According to PBE, the (010) surface of orthorhombic Al₃CoRhRu in Amm2 (10.3 Å thick) has an E_vac − EF of 4.57 eV.